DFT results

Compound & Case & Method & Remark & Result \\
\hline
clean TiN(100) surface & MoO2Cl2 adsorbed on a full inhibitor layer of 1-octanethiol (bound by OctSH → C8H17S* + ½ H2; 5.6 per nm²), less one molecule per cell,, in-plane cell area 1.78 nm² & r²SCAN+rVV10 & not checked against measurements; the adsorbed precursor has a lower state, perhaps behind a barrier; the reference layer relaxed to a lower form & energy of molecular adsorption, with negative values meaning bound -0.44 eV \\
hydroxylated α-cristobalite SiO₂(101) (4.9 single silanols/nm²) & reaction O-H* + HfCp(NMe2)3 → O-Hf(NMe2)3* + CpH (with further changes of bonds; HfCp(NMe2)3 = (cyclopentadienyl)tris(dimethylamido)hafnium), in-plane cell area 1.63 nm² & ωB97M-V//r²SCAN+rVV10 & not checked against measurements; other bonds change too & ΔE_r for non-interacting reactants going to non-interacting products -2.13 eV \\
amorphous HfO₂ surface bearing 6.7 OH groups per nm² & reaction O-H* + HfCl4 → O-HfCl3* + HCl at a full inhibitor layer of butanoic acid (bound by nPrCOOH + OH* → C4H7O2* + H2O; 5.0 per nm²), 1.19 nm² supercell, gas pressure 10 Pa & transition-state theory on HSE06-D3(BJ)//r²SCAN+rVV10 & not checked against measurements; a lower path may exist; from a constrained structure, not a true saddle; one patch of a glass that a learned potential made; the final products' energy is unknown; with estimated vibrations & log10 of the net rate per site in s⁻¹ at 150 °C, ignoring competing reactions -33.6; log10 of the net rate per site in s⁻¹ at 250 °C, ignoring competing reactions -27.4; log10 of the net rate per site in s⁻¹ at 350 °C, ignoring competing reactions -23.2 \\
bare Ru(0001) & reaction [C6H6N]* + HfCp2Me2 → Me* + [C6H6N]Hf(C5H5)2Me* (HfCp2Me2 = bis(cyclopentadienyl)dimethylhafnium) at a full inhibitor layer of aniline (bound by aniline → C6H6N* + ½ H2; 1.9 per nm²), less one molecule per cell,, 1.57 nm² cell & optB88-vdW//r²SCAN+rVV10 & not checked against measurements & ΔE_rxn (separated reactants → adsorbed products) -1.62 eV \\
bare (110) face of tungsten & tetrakis(dimethylamido)hafnium adsorbed on a full inhibitor layer of pinacolborane (bound by HBpin → BC6H12O2* + ½ H2; 2.7 per nm²), less one molecule per cell,, in-plane cell area 1.48 nm² & transition-state theory on rev-vdW-DF2//r²SCAN+rVV10 & not checked against measurements; with estimated vibrations & k_B T² d ln k_des/dT for molecular desorption at 250 °C 0.88 eV; log10 k_des (k_des in s⁻¹) for desorption of the intact molecule at 150 °C 8.5; log10 k_des (k_des in s⁻¹) for desorption of the intact molecule at 250 °C 10.6; log10 k_des (k_des in s⁻¹) for desorption of the intact molecule at 350 °C 11.9 \\
bare Cu(111) & reaction Co(CO)3(NO) → Co(CO)3* + NO* at a full inhibitor layer of butanethiol (bound by BuSH → C4H9S* + ½ H2; 6.1 per nm²), less one molecule per cell,, 1.48 nm² cell, gas at 10 Pa & transition-state theory on rev-vdW-DF2//r²SCAN+rVV10 & not checked against measurements; a higher saddle may lie on the way; no saddle was found; the product can fall back, so it assumes a further step that takes 1 s; the products lie above the transition state; with estimated vibrations & log10 of the net rate per site in s⁻¹ at 150 °C, ignoring competing reactions -29.4; log10 of the net rate per site in s⁻¹ at 250 °C, ignoring competing reactions -26.3; log10 of the net rate per site in s⁻¹ at 350 °C, ignoring competing reactions -24.1 \\